Task: estimate the r2SCAN+U result for LaCrReO6 (space group P-31c).
Answer: total magnetic moment per atom 0.00 Bohr magnetons per atom

Q: What does r2SCAN give for TaCrMnGa (space group F-43m)?
A: The total magnetic moment per atom is 0.75 Bohr magnetons per atom.

Task: estimate the r2SCAN+U result for Cu3Co9O16 (space group Cm).
Answer: total magnetic moment per atom 0.00 Bohr magnetons per atom

Q: What does r2SCAN+rVV10 give for K3Cu2PuCl9 (space group C2/m)?
A: The total magnetic moment per atom is 0.27 Bohr magnetons per atom.

Task: estimate the r2SCAN result for MnIrGe2 (space group C2/m).
Answer: total magnetic moment per atom 0.00 Bohr magnetons per atom

Q: What does r2SCAN give for Y4RuIr3 (space group P4/mmm)?
A: The total magnetic moment per atom is 0.00 Bohr magnetons per atom.

Q: What does r2SCAN give for Ca2PuO5 (space group C2/c)?
A: The total magnetic moment per atom is 0.00 Bohr magnetons per atom.

Q: What does r2SCAN+rVV10 give for AuNb4Te8 (space group R-3m)?
A: The total magnetic moment per atom is 0.09 Bohr magnetons per atom.